Calculated properties

The reaction O-H* + SiMe2(tBu)(NMe2) → O-SiMe2(tBu)* + HNMe2 (SiMe2(tBu)(NMe2) = (tert-butyl)(dimethylamino)dimethylsilane) on amorphous SiO$_{2}$ with 4.1 OH per 100 Å² of surface (1.45 nm² of surface per supercell) was studied in rev-vdW-DF2//r2SCAN+rVV10 (remark: r2SCAN+rVV10 missed its lab check on barriers; a lower path may exist; one patch of a glass that a learned potential made; the slab has a lower form), where its surface reaction barrier starting from the adsorbed state equals 0.72 eV and its apparent activation energy relative to the separated reactants equals -0.29 eV.